compound & symmetry & system & functional & remark & electron effective mass m* [m_0] & experiment \\
\hline
ordered In$_{0.25}$Ga$_{0.75}$Se & Cm & +0.8% biaxial strain in the (100) plane & rev-vdW-DF2 & doubtful: the gap is so narrow that the bands may be inverted & 0.06 & - \\
Cd$_{2}$HgF$_{6}$ & P-3m1 & - & DFT-LDA & - & 0.35 & - \\
ordered Mg$_{0.25}$Cd$_{0.5}$Zn$_{0.25}$Te & P3m1 & - & GGA-PBEsol & - & 0.10 & - \\
β-SiC & - & +0.75% uniaxial strain along [110] & GGA-PBE & doubtful: the result may have an error that comes from the set-up or the analysis & 0.30 & unstrained SiC (zincblende, F-43m): electron mass = 0.31 m_e \\